DFT results

CaLaNi [I4mm] by BLYP (remark: doubtful) → average Fermi velocity 2.608 10⁵ m/s
Cs₃Au₃P₂ [R-3m], uniaxial [11-20] strain of +2.25%, laterally clamped by DD-PBE0 → calculated bandgap energy 1.99 eV
BaTiAs₂ [P6₃/mmc], (0001) in-plane biaxial strain of +3.6% by HSE06 → lowest zone-center optical phonon frequency (negative if imaginary) 64.19 cm^-1
scheelite hafnium germanate by HSE06 → calculated bandgap energy 6.18 eV
Cd₃Zn₂S₄Te [R3m] by r2SCAN0 → calculated bandgap energy 2.09 eV
LuIrF₆ [R-3] by HSE06 → average volume per atom 16.5 Å^3/atom
YPt₂Ag [I4/mmm] by r2SCAN → phonon resistivity ρph perpendicular to c at T = 300 K 8.862 μΩ-cm, c-axis electron-phonon resistivity at 300 K 8.858 μΩ-cm, EPC constant λ 0.179, electronic MFP λe (T = 300 K) 20.53 nm
HgCd₃STe₃ [P3m1] by LDA → formation energy from the elements -0.31 eV/atom
LiCdPTe4 [I-4] by r2SCAN (remark: without LO-TO splitting) → maximum zone-center phonon frequency (no LO-TO splitting) 353 cm^-1
GaAlAs2 [Pmm2] by PBEsol (remark: without LO-TO splitting) → maximum zone-center phonon frequency (no LO-TO splitting) 368 cm^-1
WCu₂Ni [P4/mmm] by HSE06 → C44 56.90 GPa
Na₂CaGeCl₆ [R3] by LDA → ⟨ε∞⟩ 3.350, directionally averaged long-wavelength refractive index 1.830, signed birefringence (nε − nω) 0.008
MgCd₄S₅ [I-4m2] by PBEsol → ε(0) 9.0
MgAl₂Si₂ [P-3m1] by HSE06 (remark: doubtful: it includes the strain energy of another functional's geometry) → formation energy from the elements -0.02 eV/atom
ZrMoCN [P31m] by PBEsol → C33 495.6 GPa, C44 124.7 GPa, ν (Hill average) 0.313, isotropic aggregate VP 7.332 km/s, transverse wave speed cT in a polycrystalline solid 3.824 km/s, Debye temperature from elastic wave velocities 558.3 K
Cs₂Mg₃Zr₂S₈ [P-1] by MACE-MPA-0+D3(BJ) (machine-learned potential) (remark: without LO-TO splitting) → maximum zone-center phonon frequency (no LO-TO splitting) 363 cm^-1